Calculated properties

Formula, Case, Theory, Remark, Substitutional carbon energy relative to the most stable carbon state there [eV], Excess energy of C on an interstitial site over the most favorable C configuration there [eV]
C diffusion along the Σ5 (210)[001] symmetric tilt grain boundary in fcc Rh, -, RPBE, the same calculation in r2SCAN missed its lab check, 1.23, 0.00
C diffusion along the Σ3 (112)[1-10] symmetric tilt grain boundary in bcc W, -, r2SCAN, this method missed its lab check, 2.53, 0.00
diffusion of carbon atoms through the body-centred cubic molybdenum lattice, -, PBEsol, the same calculation in r2SCAN missed its lab check, 1.29, 0.00
diffusive transport of carbon along the Rh(111)/TiN(111) coincidence interface (TiN terminated by N), "matched at 16:13 surface cells, rotated by 13.9°, TiN strained by -0.4% and -0.4%", r2SCAN, this method missed its lab check; an idealized interface, 0.04, 0.00
diffusion of carbon atoms through the body-centred cubic niobium lattice, -, r2SCAN, this method missed its lab check, 2.86, 0.00
diffusion of C along the (10-12)[1-210] symmetric tilt GB in hcp Ru, -, PBEsol, the same calculation in r2SCAN missed its lab check, 1.53, 0.00